Computed values

- dimerized Si0.5Ge0.5(100) (2×1) precovered with one H per dimer atom and loaded with an additional 0.8 HF per nm², recoil ejection of SiHF from the surface, kick along the outward normal to the group SiHF as a whole, which has 2 Si-Si bonds to the surface and whose Si lies 1.47 Å below the highest atom, 1.22 nm² cell at 0 K, one trajectory after a recoil of 7.019 eV: r²SCAN molecular dynamics max. SiHF restoring force 3.57 eV/Å, height gain of the SiHF at peak restoring force 1.02 Å, angle between the SiHF velocity and the surface normal at the moment of escape 17 degrees, E_trans,∥(SiHF) on clearing the surface 0.04 eV, rovibrational kinetic energy of SiHF as it clears the surface 0.55 eV, lattice kinetic energy as the departing SiHF clears the slab 0.90 eV